Simulation summary

According to DFT-HSE06, Ti₂FeLiO₆ (R3, #146) (remark: not the ground state) has a calculated energy band gap of 3.67 eV.
According to DFT-r2SCAN, Cd_{Sc} in AgScY₂ (P4/mmm, #123) (on 1 of 8 sublattice sites) has a substitution energy of -0.71 eV.
According to DFT-PBEsol, the (112̄0) AgKF₆ surface (R3̄m, #166) (3.8 Å thick) has a conduction band minimum below the vacuum level of 7.82 eV.
At the DFT-PBEsol level, the (010) ordered PbSe₀.₆Te₀.₄ surface (Immm, #71) (6.3 Å thick) shows an ionization potential (IP) of 4.33 eV.